According to DFT-LDA, a 2D sheet of MoTe₂ (molybdenum ditelluride) (+1.5% uniaxial strain in its plane, at right angles to a shortest lattice vector) has an electron affinity of 3.97 eV.
At the HSE06 hybrid DFT level, a 2D sheet of SnO (tin monoxide) (+0.5% biaxial strain in its plane) shows an electron affinity of 2.74 eV.
According to PBEsol+D3(BJ), a 2D sheet of GaInS₂ (remark: doubtful) has an electron affinity of 3.91 eV.
At the DFT (PBE) level, a sheet of GeSe (-0.8% biaxial strain in its plane) shows an electron affinity of 3.54 eV.
According to DFT (PBEsol), a sheet of WMoSe4 (-2.4% biaxial strain in its plane) has an electron affinity of 3.73 eV.
According to DFT-LDA, a 2D sheet of TiHfAs₂Br₂ (+2% biaxial strain in its plane) (remark: doubtful) has an electron affinity of 4.28 eV.
At the HSE06@PBE level, a sheet of GaS (-1.6% uniaxial strain along a shortest lattice vector) shows an electron affinity of 3.31 eV.
According to PBEsol+SOC, a 2D sheet of SnSiS₂Se₂ (remark: doubtful) has an electron affinity of 5.55 eV.